Simulation summary

At the PBEsol level, Cs4Li3AgTi2Te8 (No. 5) (biaxially strained by +1% in the (001) plane) shows a calculated energy gap of 1.22 eV.

At the r2SCAN level, Ac2O3 (No. 164) (biaxially strained by -2% in the (0001) plane) shows an electron band mass of 0.33 m_0.

At the TM level, NbFeSb (No. 186) (using the HfFeSb cell parameters) (remark: doubtful: the gap is so narrow that the bands may be crossed or inverted) shows a calculated minimum direct energy gap of 0.245 eV.

At the MACE-MPA-0 (machine-learned potential) level, Mo2As2P (Cm) shows a modulus of rigidity (Hill average) of 60.13 GPa, a Young's modulus (Voigt–Reuss–Hill average) of 159.1 GPa, an ω_max(Γ) of the simulation cell of 309.8 cm⁻¹, an energy relative to the Imm2 ordering with 30% unlike pairs of -32.07 meV atom⁻¹, an isotropic Poisson ratio (VRH) of 0.323 and a vL (polycrystal) of 5.565 km s⁻¹.

According to optB88-vdW, SrAg2S2 (No. 139) (remark: without LO-TO splitting) has a highest phonon wavenumber at q = 0 (without LO–TO splitting) of 265 cm⁻¹.

At the BEEF-vdW level, YSc4Ir5 (No. 123) (biaxially strained by +0.8% in the (001) plane) (remark: doubtful: the k-mesh, or the interpolation on it, may be too coarse) shows a strain energy of 1.958 meV atom⁻¹ and an average in-plane stress (tensile positive) of 2.265 GPa.

At the WC level, Sr6Al2O (Fm-3m) (on the lattice of Sr6In2O) shows an average DOS within approximately ±0.2 eV of the Fermi level of 1.232 states/eV per atom.

At the PET-OMat-S (machine-learned potential) level, Pd9SnPb2 (P-3m1) shows a volume per atom of 17.1 Å³ per atom.

According to r2SCAN+D4, β-acetonitrile (C2H3N) (under 2 GPa pressure) has a hole effective mass (harmonic mean over directions) of 1.500 m_0.

At the PET-MAD-S 1.6 (machine-learned potential) level, Ba6CdAu (No. 139) shows a lowest ω_opt(Γ) (< 0 if imaginary) of 32.21 cm⁻¹.

At the r2SCAN level, Pb2ZrSnO6 (No. 6) ((001) in-plane biaxial strain of +1.5%, no out-of-plane cell relaxation) shows a ⟨dNN⟩ of 2.113 Å, a minimum distance from O to its nearest neighbors of 2.011 Å and a longest O–neighbour distance in the first coordination sphere of 2.230 Å.

At the r2SCAN level, La4As2SSe2 (No. 12) shows a volume per atom of 29.0 Å³ per atom.

According to PBEsol, Cu9InSn2 (No. 187) has a ρ of 8.634 g/cm³, a ⟨dNN⟩ of 2.554 Å, a length of lattice vector a of 2.915 Å, a c-axis length of 24.15 Å and an average distance from the Cu site to its 12 nearest neighbors of 2.747 Å.

According to rev-vdW-DF2, VS2 (No. 160) (using the TaS2 cell parameters) has an average DOS within approximately ±0.2 eV of the Fermi level of 0.606 states/eV per atom, a spin polarization near EF of -24.19 % and a maximum atom-resolved spin moment of 0.838 μ_B.

At the HSE06 level, ordered CdMnSe0.5Te1.5 (No. 156) (using the Cd2Zn2SeTe3 cell parameters) shows a calculated energy gap of 1.47 eV.

According to HSE06, Cd2CrAl3O8 (No. 166) (using the Zn2CrAl3O8 cell parameters) has a net magnetic moment μ of 0.21 Bohr magnetons per atom.

According to LDA, Ti3SnSe3Te5 (No. 156) has an average DOS within approximately ±0.4 eV of the Fermi level of 0.697 states/eV per atom.

At the HSE06 level, Hf6C3N (No. 5) shows an average DOS within approximately ±0.2 eV of the Fermi level of 0.321 states/eV per atom.

At the HSE06 level, RbCuGaF6 (No. 149) shows a calculated energy gap of 0.00 eV.

According to r2SCAN, tetragonal LaVO4 (No. 141) ([100] axis strained by +2%, remaining dimensions unchanged) has a strain energy of 3.194 meV atom⁻¹ and a uniaxial stress (tension positive) of 3.562 GPa.

At the r2SCAN level, Ba7Sb3N2 (No. 139) (under 4.5 GPa pressure) shows a volume per atom of 32.1 Å³ per atom.

According to LDA, C9H4IN3S2 (P21/c) has a hole effective mass (harmonic mean over directions) of 7.930 m_0.

According to HSE06, ordered Mg0.25Zn0.75S0.25Te0.75 (No. 38) (-2% strain applied along the [100] axis) has a calculated minimum direct energy gap of 1.307 eV, a hole effective mass (harmonic mean over directions) of 0.315 m_0, a strain energy of 2.164 meV atom⁻¹ and a uniaxial stress (tension positive) of -1.204 GPa.

According to LDA, C10H10I2CdN6O2 (No. 2) has a hole effective mass (harmonic mean over directions) of 0.853 m_0.